Crystal	Case	Functional	Remark	Core-level C 1s binding energy (from the vacuum level of the adsorbate-free surface, calibrated to one measured line) [eV]
α-cristobalite SiO2(101) surface with 4.9 Si-CH3 groups per nm²	surface C atom (bonded to 3 H, and to F of the adsorbate; 0.8 Å above the adsorbate-free surface's top heavy atom) beside reacted F2 (split into CH3F (with CH3 from the slab, with no bond to the surface) and F (on Si)), coverage 0.61 per nm²	HSE06 ΔSCF on r2SCAN+rVV10 geometries	its lab check passed, but had no case like this; other products may be lower	292.01